Ga2BaGe2 in No. 139 by DFT (PBEsol) → E_form -0.40 eV/atom
ZnLa8 in No. 139 by r²SCAN+SOC (remark: doubtful: it includes the strain energy of another functional's geometry) → E_form 0.00 eV/atom
V3Al in Cmmm by PET-MAD-S 1.6 (machine-learned potential) → E_form -0.12 eV/atom
Sr3BaS2H4 in No. 8 by PET-MAD-S 1.6 (machine-learned potential) → E_form -1.37 eV/atom
PdRb2F6 in No. 225 by r²SCAN+D3(BJ)-ATM → E_form -2.36 eV/atom
Ca2Ba2P2O in No. 139 by DFT (PBEsol) → E_form -1.72 eV/atom
In2PdNiSr2 in No. 31 by SevenNet-l3i5 (machine-learned potential) → E_form -0.46 eV/atom
MgLaNi2As2 in P-3m1 by r2SCAN meta-GGA → E_form -0.86 eV/atom
Zr2Hf6N in No. 225 by r²SCAN+SOC (remark: doubtful: it includes the strain energy of another functional's geometry) → E_form -0.39 eV/atom
TaCo4Al5 in P4/mmm by vdW-DF (remark: doubtful: it includes the strain energy of another functional's geometry) → E_form -0.46 eV/atom
BaMo3Te3 in P63/m by optB88-vdW → E_form -0.58 eV/atom
CaSr2BaSb2O in No. 107 by HSE06 hybrid DFT → E_form -1.69 eV/atom
cesium hexafluorosilicate in No. 225 by DFT-LDA → E_form -3.40 eV/atom; vs experimental value: formation enthalpy -2801 kJ/mol, or -3.226 eV/atom (298 K)
Y4CSeS2 in No. 10 by DFT (PBEsol) → E_form -1.71 eV/atom
Hg2BaCs2S4 in No. 12 by DFT (PBEsol) → E_form -1.04 eV/atom
MgZrCo in Cmcm by DFT (PBEsol) → E_form -0.21 eV/atom
BiBa2Li2Sb in No. 74 by vdW-DF2 (remark: doubtful: it includes the strain energy of another functional's geometry) → E_form -0.97 eV/atom
K4Ca4As3P in I4mm by r2SCAN meta-GGA → E_form -1.02 eV/atom
InZn5Zr6 in No. 71 by DFT (PBEsol) → E_form -0.29 eV/atom
Hg2Ge2PAs3 in C2 by MACE-MPA-0 (machine-learned potential) → E_form 0.05 eV/atom
In4CaSr2O9 in No. 155 by N12 → E_form -1.95 eV/atom
CaSrAs2P4 in No. 1 by RPA@r²SCAN → E_form -0.67 eV/atom
AlHf6As2 in No. 189 by DFT (PBEsol) → E_form -0.65 eV/atom
Ti4Sb4TeSe3 in No. 5 by r2SCAN meta-GGA → E_form -0.70 eV/atom
In2Ag2Au7 in No. 12 by HSE06 hybrid DFT (remark: doubtful: it includes the strain energy of another functional's geometry) → E_form -0.08 eV/atom
HfZrMoSi2 in Cmmm by PET-MAD-S 1.6 (machine-learned potential) → E_form -0.87 eV/atom
Cd2Pb4TeSe5 in No. 5 by PET-MAD-S 1.6 (machine-learned potential) → E_form -0.62 eV/atom
RhIr in No. 59 by PET-MAD-S 1.6 (machine-learned potential) → E_form -0.02 eV/atom
Ga3Al2Zn2Ba in No. 8 by r2SCAN meta-GGA → E_form -0.22 eV/atom
ordered Hf0.5Zr1.5Pd in No. 99 by DFT (PBEsol) → E_form -0.50 eV/atom
Nb2Cr2C3Si in No. 156 by DFT (PBEsol) (remark: doubtful) → E_form -0.26 eV/atom
Cu5Rh2 in No. 15 by r²SCAN+D3(BJ) → E_form 0.07 eV/atom